{"compound": "TaHg2", "space_group": "Cmmm", "method": "LDA", "D(E) averaged from about 0.2 eV below to about 0.2 eV above EF [states/eV per atom]": 0.440}
{"compound": "NiAg₂Al₅ intermetallic", "space_group": "No. 25", "method": "PBE", "D(E) averaged from about 0.2 eV below to about 0.2 eV above EF [states/eV per atom]": 0.359}
{"compound": "tin silicide SnSi₂", "space_group": "No. 225", "method": "MS2", "D(E) averaged from about 0.2 eV below to about 0.2 eV above EF [states/eV per atom]": 0.562, "mean carrier speed at the Fermi energy [10⁵ m/s]": 11.59}
{"compound": "lead ruthenium tin oxide Pb₂RuSnO₆", "space_group": "No. 87", "method": "r2SCAN", "D(E) averaged from about 0.2 eV below to about 0.2 eV above EF [states/eV per atom]": 0.258, "spin polarisation of the electronic states near the Fermi level [%]": -95.76, "largest local magnetic moment (spin contribution) [Bohr magnetons]": 1.481}
{"compound": "MgAgCu intermetallic", "space_group": "No. 74", "method": "PBEsol", "D(E) averaged from about 0.2 eV below to about 0.2 eV above EF [states/eV per atom]": 0.387}
{"compound": "CrTiPSb", "space_group": "P3m1", "system": "at 2 GPa", "method": "rSCAN", "D(E) averaged from about 0.2 eV below to about 0.2 eV above EF [states/eV per atom]": 0.700, "mean carrier speed at the Fermi energy [10⁵ m/s]": 3.161, "spin polarisation of the electronic states near the Fermi level [%]": 18.23, "largest local magnetic moment (spin contribution) [Bohr magnetons]": 2.847}
{"compound": "nickel gold germanide Ni₂AuGe", "space_group": "No. 225", "system": "at 3 GPa", "method": "r2SCAN", "D(E) averaged from about 0.2 eV below to about 0.2 eV above EF [states/eV per atom]": 0.514, "mean carrier speed at the Fermi energy [10⁵ m/s]": 6.542}
{"compound": "manganese bismuth tin oxide MnBi₂SnO₆", "space_group": "No. 8", "method": "LDA", "D(E) averaged from about 0.2 eV below to about 0.2 eV above EF [states/eV per atom]": 0.108, "spin polarisation of the electronic states near the Fermi level [%]": 17.30, "largest local magnetic moment (spin contribution) [Bohr magnetons]": 4.491}
{"compound": "MoGeSi", "space_group": "No. 107", "system": "+3% biaxial strain parallel to (001), zero out-of-plane strain", "method": "LDA", "remark": "doubtful", "D(E) averaged from about 0.2 eV below to about 0.2 eV above EF [states/eV per atom]": 0.121}
{"compound": "Hf₄CN₃", "space_group": "No. 12", "method": "PBE", "D(E) averaged from about 0.2 eV below to about 0.2 eV above EF [states/eV per atom]": 0.270}
{"compound": "La2Ag4TlCd", "space_group": "P4/mmm", "system": "+5.4% shear strain between [001] and [110]", "method": "r2SCAN", "D(E) averaged from about 0.2 eV below to about 0.2 eV above EF [states/eV per atom]": 0.624, "strain energy [meV/atom]": 2.990, "shear component of the stress tensor [GPa]": 0.722}
{"compound": "Heusler-type trimanganese silicide", "experiment": "ordered moment 0.19 μB (D0_3, for Mn, 4.2 K, B/D sites)", "method": "PBEsol", "remark": "doubtful", "D(E) averaged from about 0.2 eV below to about 0.2 eV above EF [states/eV per atom]": 0.934, "mean carrier speed at the Fermi energy [10⁵ m/s]": 1.820, "spin polarisation of the electronic states near the Fermi level [%]": 74.25, "largest local magnetic moment (spin contribution) [Bohr magnetons]": 2.192}
{"compound": "RhCu₂ intermetallic", "space_group": "No. 139", "method": "PBE", "D(E) averaged from about 0.2 eV below to about 0.2 eV above EF [states/eV per atom]": 1.020, "mean carrier speed at the Fermi energy [10⁵ m/s]": 3.251}
{"compound": "MgZn", "space_group": "Pm-3m", "system": "at 5 GPa", "method": "AM05", "D(E) averaged from about 0.2 eV below to about 0.2 eV above EF [states/eV per atom]": 0.300, "mean carrier speed at the Fermi energy [10⁵ m/s]": 12.70}
{"compound": "NbW", "space_group": "P4/mmm", "system": "on the lattice of NbRu", "method": "PBE", "D(E) averaged from about 0.2 eV below to about 0.2 eV above EF [states/eV per atom]": 0.547, "mean carrier speed at the Fermi energy [10⁵ m/s]": 8.873}
{"compound": "Ni2B", "space_group": "I4/mcm", "system": "+2% biaxial strain in the (100) plane", "method": "PBE", "D(E) averaged from about 0.2 eV below to about 0.2 eV above EF [states/eV per atom]": 0.625, "strain energy [meV/atom]": 8.022}
{"compound": "Ag₃Au₃Sn₂ intermetallic", "space_group": "No. 160", "method": "PW91", "D(E) averaged from about 0.2 eV below to about 0.2 eV above EF [states/eV per atom]": 0.293}
{"compound": "Ag₂AlSn intermetallic", "space_group": "No. 187", "method": "SCAN", "remark": "doubtful", "D(E) averaged from about 0.2 eV below to about 0.2 eV above EF [states/eV per atom]": 0.283}
{"compound": "IrRh2NiAl4", "space_group": "Pmm2", "method": "LDA", "D(E) averaged from about 0.2 eV below to about 0.2 eV above EF [states/eV per atom]": 0.415}
{"compound": "YSi2", "space_group": "P6/mmm", "method": "PBEsol", "D(E) averaged from about 0.2 eV below to about 0.2 eV above EF [states/eV per atom]": 0.618}
{"compound": "NiSi", "space_group": "Pmmn", "system": "+1.5% biaxial strain in the (001) plane, other dimensions held", "method": "PBEsol", "D(E) averaged from about 0.2 eV below to about 0.2 eV above EF [states/eV per atom]": 0.301, "mean carrier speed at the Fermi energy [10⁵ m/s]": 5.644}
{"compound": "siderite (iron carbonate)", "experiment": "ordered moment 5 μB (calcite type, for Fe, neutron diffraction)", "method": "LAK", "D(E) averaged from about 0.2 eV below to about 0.2 eV above EF [states/eV per atom]": 0.814, "spin polarisation of the electronic states near the Fermi level [%]": -100, "largest local magnetic moment (spin contribution) [Bohr magnetons]": 3.689}
{"compound": "Pd₄Sr₂As₂SbP", "space_group": "No. 99", "system": "biaxial ε∥ = +2.4%, (100) plane", "method": "r2SCAN", "D(E) averaged from about 0.2 eV below to about 0.2 eV above EF [states/eV per atom]": 0.427, "strain energy [meV/atom]": 10.84, "half-trace of the in-plane stress tensor (compression negative) [GPa]": 3.529}
{"compound": "MoCu", "space_group": "P4/nmm", "system": "on the lattice of TiCu", "method": "LDA", "D(E) averaged from about 0.2 eV below to about 0.2 eV above EF [states/eV per atom]": 0.681, "mean carrier speed at the Fermi energy [10⁵ m/s]": 3.765}
{"compound": "Ag₃In₃Sn₂ intermetallic", "space_group": "No. 25", "system": "at 1 GPa", "method": "PBE", "D(E) averaged from about 0.2 eV below to about 0.2 eV above EF [states/eV per atom]": 0.369}
{"compound": "PdRuCo8", "space_group": "P2/m", "method": "PBEsol", "D(E) averaged from about 0.2 eV below to about 0.2 eV above EF [states/eV per atom]": 1.244, "spin polarisation of the electronic states near the Fermi level [%]": -42.04, "largest local magnetic moment (spin contribution) [Bohr magnetons]": 1.775}
{"compound": "Ni2Pt2GeSi3", "space_group": "Pm", "system": "+0.8% uniaxial strain along [010]", "method": "r2SCAN", "remark": "doubtful: the k-mesh, or the interpolation on it, may be too coarse", "D(E) averaged from about 0.2 eV below to about 0.2 eV above EF [states/eV per atom]": 0.270}
{"compound": "bismuth ruthenium aluminum oxide BiRuAl₂O₆", "space_group": "No. 146", "system": "at 5 GPa", "method": "WC", "D(E) averaged from about 0.2 eV below to about 0.2 eV above EF [states/eV per atom]": 0.415, "spin polarisation of the electronic states near the Fermi level [%]": -91.30, "largest local magnetic moment (spin contribution) [Bohr magnetons]": 0.732}
{"compound": "Na₆CSe", "space_group": "No. 187", "method": "AM05", "D(E) averaged from about 0.2 eV below to about 0.2 eV above EF [states/eV per atom]": 0.217}
{"compound": "tantalum platinum silicide TaPtSi₂", "space_group": "No. 31", "method": "PBE", "D(E) averaged from about 0.2 eV below to about 0.2 eV above EF [states/eV per atom]": 0.524}
{"compound": "Pt₂CuAl₆ intermetallic", "space_group": "No. 139", "system": "+1.5% biaxial strain parallel to (001), zero out-of-plane strain", "method": "PBE", "D(E) averaged from about 0.2 eV below to about 0.2 eV above EF [states/eV per atom]": 0.376, "strain energy [meV/atom]": 5.862, "half-trace of the in-plane stress tensor (compression negative) [GPa]": 3.515}
{"compound": "RhCo intermetallic", "space_group": "No. 221", "method": "PBE", "D(E) averaged from about 0.2 eV below to about 0.2 eV above EF [states/eV per atom]": 1.421, "mean carrier speed at the Fermi energy [10⁵ m/s]": 3.128, "spin polarisation of the electronic states near the Fermi level [%]": -74.34, "largest local magnetic moment (spin contribution) [Bohr magnetons]": 2.101, "energy difference ΔE with respect to the P-6m2 phase [meV/atom]": 119.4}